Simulation summary

Within r2SCAN, CaO$_2$ (Immm) is found to have a mass density of 3.14 g cm⁻³ and a cohesive energy (E$_{coh}$) of 4.73 eV/atom. In experiments on CaO2 (I4/mmm), the density is 3.23 g/cm³.